V2RhIr (space group P4/mmm, no. 123), 193Ir Mössbauer spectrum by r²SCAN => Mössbauer quadrupole splitting of iridium 1.63 mm/s, EFG V_zz (Ir) 10.5 ×10²¹ V/m², EFG asymmetry parameter η at the Ir site 0.26
Mn2Co2NiIrAl2 (space group P-4m2, no. 115), 193Ir Mössbauer spectrum by r²SCAN => Mössbauer quadrupole splitting of iridium 0.01 mm/s
Au2VBr6 (space group C2/c, no. 15), 197Au Mössbauer spectrum by r²SCAN+rVV10 => Mössbauer quadrupole splitting of gold -3.11 mm/s, EFG V_zz (Au) -28.9 ×10²¹ V/m², EFG asymmetry parameter η at the Au site 0.29
TiAuGa (space group P63/mmc, no. 194), 197Au Mössbauer spectrum by r²SCAN => Mössbauer quadrupole splitting of gold 1.84 mm/s, EFG V_zz (Au) 17.3 ×10²¹ V/m², EFG asymmetry parameter η at the Au site 0.00
IrPd12Pt3 (space group P4/mmm, no. 123), 193Ir Mössbauer spectrum by r²SCAN => Mössbauer quadrupole splitting of iridium 0.14 mm/s
Ti3IrO (space group Cmcm, no. 63), 193Ir Mössbauer spectrum by r²SCAN => Mössbauer quadrupole splitting of iridium 3.81 mm/s, EFG V_zz (Ir) 23.1 ×10²¹ V/m², EFG asymmetry parameter η at the Ir site 0.67
Sr2Pt3AuGa4 (space group P-4m2, no. 115), 197Au Mössbauer spectrum by r²SCAN => Mössbauer quadrupole splitting of gold 2.11 mm/s, EFG V_zz (Au) 19.9 ×10²¹ V/m², EFG asymmetry parameter η at the Au site 0.00
SrPd2AuGe (space group P4/nmm, no. 129), 197Au Mössbauer spectrum by r²SCAN => Mössbauer quadrupole splitting of gold -2.61 mm/s, EFG V_zz (Au) -24.6 ×10²¹ V/m², EFG asymmetry parameter η at the Au site 0.00
VPd5Au2 (space group I4/mmm, no. 139), 197Au Mössbauer spectrum by r²SCAN => Mössbauer quadrupole splitting of gold 0.26 mm/s, EFG V_zz (Au) 2.48 ×10²¹ V/m², EFG asymmetry parameter η at the Au site 0.01
EuOsIrSi2 (space group I-4m2), 193Ir Mössbauer spectrum by r²SCAN => Mössbauer quadrupole splitting of iridium 2.35 mm/s, EFG V_zz (Ir) 15.2 ×10²¹ V/m², EFG asymmetry parameter η at the Ir site 0.00
ScHfFeIr (space group F-43m), 193Ir Mössbauer spectrum by r²SCAN => Mössbauer quadrupole splitting of iridium -0.42 mm/s, EFG V_zz (Ir) -2.74 ×10²¹ V/m², EFG asymmetry parameter η at the Ir site 0.00
TlAu(IO3)4 (space group C2, no. 5), 197Au Mössbauer spectrum by r²SCAN => Mössbauer quadrupole splitting of gold 1.48 mm/s, EFG V_zz (Au) 13.8 ×10²¹ V/m², EFG asymmetry parameter η at the Au site 0.20
Sr3Au4Al4 (space group I-43m, no. 217), 197Au Mössbauer spectrum by r²SCAN => Mössbauer quadrupole splitting of gold -2.26 mm/s, EFG V_zz (Au) -21.3 ×10²¹ V/m², EFG asymmetry parameter η at the Au site 0.00
Ca3Au2Al9 (space group Immm, no. 71), 197Au Mössbauer spectrum by r²SCAN => Mössbauer quadrupole splitting of gold -0.92 mm/s, EFG V_zz (Au) -8.01 ×10²¹ V/m², EFG asymmetry parameter η at the Au site 0.69
SrIrCu3 (space group Cmcm, no. 63), 193Ir Mössbauer spectrum by r²SCAN => Mössbauer quadrupole splitting of iridium -1.33 mm/s, EFG V_zz (Ir) -8.08 ×10²¹ V/m², EFG asymmetry parameter η at the Ir site 0.63
Y3Ir2Sn3 (space group Cmcm, no. 63), 193Ir Mössbauer spectrum by r²SCAN => Mössbauer quadrupole splitting of iridium 3.27 mm/s, EFG V_zz (Ir) 21.1 ×10²¹ V/m², EFG asymmetry parameter η at the Ir site 0.21
Tl5AuBr8 (space group I-4, no. 82), 197Au Mössbauer spectrum by r²SCAN+rVV10 => Mössbauer quadrupole splitting of gold 0.18 mm/s, EFG V_zz (Au) 1.70 ×10²¹ V/m², EFG asymmetry parameter η at the Au site 0.00
ZnCrIrO6 (space group P42nm, no. 102), 193Ir Mössbauer spectrum by r²SCAN => Mössbauer quadrupole splitting of iridium -2.85 mm/s, EFG V_zz (Ir) -18.4 ×10²¹ V/m², EFG asymmetry parameter η at the Ir site 0.10
Mg4Au2Ga (space group R-3m, no. 166), 197Au Mössbauer spectrum by r²SCAN => Mössbauer quadrupole splitting of gold -0.08 mm/s, EFG V_zz (Au) -0.74 ×10²¹ V/m², EFG asymmetry parameter η at the Au site 0.00
Ti4Mn3Ir (space group Pmmm, no. 47), 193Ir Mössbauer spectrum by r²SCAN => Mössbauer quadrupole splitting of iridium 2.39 mm/s, EFG V_zz (Ir) 15.5 ×10²¹ V/m², EFG asymmetry parameter η at the Ir site 0.00
Ti5Mn4Ir (space group P4/mmm, no. 123), 193Ir Mössbauer spectrum by r²SCAN => Mössbauer quadrupole splitting of iridium -1.63 mm/s, EFG V_zz (Ir) -10.6 ×10²¹ V/m², EFG asymmetry parameter η at the Ir site 0.00
Au2CuGe (space group P4/mmm, no. 123), 197Au Mössbauer spectrum by r²SCAN => Mössbauer quadrupole splitting of gold -1.71 mm/s, EFG V_zz (Au) -16.1 ×10²¹ V/m², EFG asymmetry parameter η at the Au site 0.00
BaPdAuGe2 (space group P4/nmm, no. 129), 197Au Mössbauer spectrum by r²SCAN => Mössbauer quadrupole splitting of gold 0.30 mm/s, EFG V_zz (Au) 2.80 ×10²¹ V/m², EFG asymmetry parameter η at the Au site 0.00
Ta3Nb4Au (space group Pmmm, no. 47), 197Au Mössbauer spectrum by r²SCAN => Mössbauer quadrupole splitting of gold 1.76 mm/s, EFG V_zz (Au) 15.9 ×10²¹ V/m², EFG asymmetry parameter η at the Au site 0.49
MoNi6Au (space group P4/mmm), 197Au Mössbauer spectrum by r²SCAN => Mössbauer quadrupole splitting of gold 0.11 mm/s
Sc3Ir (space group Immm, no. 71), 193Ir Mössbauer spectrum by r²SCAN => Mössbauer quadrupole splitting of iridium -4.43 mm/s, EFG V_zz (Ir) -28.7 ×10²¹ V/m², EFG asymmetry parameter η at the Ir site 0.02
La6IrAg2 (space group P21/c, no. 14), 193Ir Mössbauer spectrum by r²SCAN => Mössbauer quadrupole splitting of iridium -1.62 mm/s, EFG V_zz (Ir) -9.65 ×10²¹ V/m², EFG asymmetry parameter η at the Ir site 0.76
Y2NiIr2 (space group C2/c), 193Ir Mössbauer spectrum by r²SCAN => Mössbauer quadrupole splitting of iridium -5.35 mm/s, EFG V_zz (Ir) -32.7 ×10²¹ V/m², EFG asymmetry parameter η at the Ir site 0.61
Bi2PdIrO8 (space group P2/m, no. 10), 193Ir Mössbauer spectrum by r²SCAN => Mössbauer quadrupole splitting of iridium 1.69 mm/s, EFG V_zz (Ir) 10.7 ×10²¹ V/m², EFG asymmetry parameter η at the Ir site 0.41
GaIrO4 (space group P21/c), 193Ir Mössbauer spectrum by r²SCAN => Mössbauer quadrupole splitting of iridium 4.70 mm/s, EFG V_zz (Ir) 28.3 ×10²¹ V/m², EFG asymmetry parameter η at the Ir site 0.69
CaIrPd (space group Imma, no. 74), 193Ir Mössbauer spectrum by r²SCAN => Mössbauer quadrupole splitting of iridium -2.36 mm/s, EFG V_zz (Ir) -15.0 ×10²¹ V/m², EFG asymmetry parameter η at the Ir site 0.38
LaPtAu (space group Imm2, no. 44), 197Au Mössbauer spectrum by r²SCAN => Mössbauer quadrupole splitting of gold 3.29 mm/s, EFG V_zz (Au) 27.7 ×10²¹ V/m², EFG asymmetry parameter η at the Au site 0.88